Q: What does r²SCAN+rVV10 give for the (012) face of ThCu5Sn intermetallic in #62?
A: The WF is 4.14 eV.

Q: What does DFT-r2SCAN give for the (01-18) face of lanthanum thorium scandium antimonide (LaThSc2Sb4) in #166?
A: The surface energy is 0.58 J/m².